compound & space group & method & ΔE$_{f}$ [eV/atom] \\
\hline
Ba$_{2}$PdCuAl$_{6}$ & No. 166 & r²SCAN & -0.38 \\
Pr5Ir4Sn10 & P4/mbm & r²SCAN & -0.73 \\
BaZnSn & No. 194 & r²SCAN & -0.63 \\
AgZn$_{2}$F$_{5}$ & No. 63 & r²SCAN & -2.21 \\
Cu4PtO5 & P2/m & r²SCAN & -0.72 \\
Gd$_{2}$Pd$_{2}$Cd & No. 127 & r²SCAN & -0.77 \\
LiYPt$_{2}$Ge$_{2}$ & No. 164 & r²SCAN & -0.94 \\
NaInSn2Br8 & P2/m & r2SCAN+rVV10 & -1.00 \\
CsRbAg$_{2}$I$_{4}$ & No. 23 & r2SCAN+rVV10 & -0.96 \\
NaAg$_{2}$Bi$_{3}$S$_{6}$ & No. 12 & r²SCAN & -0.49 \\
YAuSe$_{2}$ & No. 7 & r²SCAN & -1.30 \\
PdSe$_{6}$I$_{2}$ & No. 2 & r2SCAN+rVV10 & -0.11 \\